CHOH/Mo(110) with 2.3 EtCp nm⁻² preadsorbed, 1.75 nm² cell by rev-vdW-DF2 -> shortest C-Mo distance (adsorbate C, surface Mo) 2.10 Å, shortest H-Mo distance (adsorbate H, surface Mo) 2.09 Å, shortest O-Mo distance (adsorbate O, surface Mo) 2.32 Å, C–H bond distance in the adsorbate 1.15 Å, C–O bond distance in the adsorbate 1.48 Å, O–H bond distance in the adsorbate 0.98 Å